DFT results

We ran LDA on YNbO4 (yttrium orthoniobate) [Cmmm, orthorhombic] and found that its average electron effective mass is 0.79 m_0.